DFT results

- tetragonal AlGa2P3 in I-4m2, pressure: 4 GPa: DFT-PBE change in volume -4.487 %
- rhombohedral AlInO6Zn3 in R3m, pressure: 7.5 GPa: DFT-PBEsol change in volume -4.699 %
- tetragonal Cu2O4PbTi in I-4m2, pressure: 5 GPa: DFT-PBE change in volume -3.987 %
- trigonal Bi4GeTe7 in P-3m1, pressure: 4 GPa: rVV10 change in volume -8.303 %